compound	system	method	remark	core-level Si 2p binding-energy shift (relative to the same atom without the defect) [eV]
amorphous HfO2 and amorphous SiO2 between TiN(001) electrodes with 1.7 more O per nm²	Si atom (bonded to 3 O at 1.64 to 1.65 Å and 1 N at 1.67 Å; bonded to the added N; 3.6 Å into the amorphous SiO2 from the electrode's outer plane) at N on O's site (2.1 Å into the amorphous SiO2 from the electrode's outer plane) in a stack	r2SCAN ΔSCF	atoms' shifts narrowly missed their lab check; one small model of the interface; the stack has a lower, rebuilt form; the frozen core made Si's shifts 12% too large in test molecules	-0.91